First-principles data

At the r²SCAN level, Zn2AuInO4 (R-3m) (remark: the crystal is unstable) shows an energy change ΔE_rxn on separating out solid Zn of 2.86 eV per Zn atom.

At the r²SCAN level, PbZn2O4 (Imma) (remark: the crystal is unstable) shows an energy change ΔE_rxn on separating out solid Zn of 3.18 eV per Zn atom.

According to BEEF-vdW, PdPtZn2 (I4/mmm) (species: Zn, start: crystal) has an energy change ΔE_rxn on separating out solid Zn of 0.92 eV per Zn atom and a first-stage gravimetric zinc release capacity of 7.6 %.

At the r²SCAN level, RhPdZn2 (P4/mmm) shows an energy change ΔE_rxn on separating out solid Zn of 1.02 eV per Zn atom and a first-stage gravimetric zinc release capacity of 28.8 %.

At the r²SCAN level, KZnGaP2 (I-4m2) (remark: the crystal is unstable) shows an energy change ΔE_rxn on separating out solid Zn of 0.16 eV per Zn atom.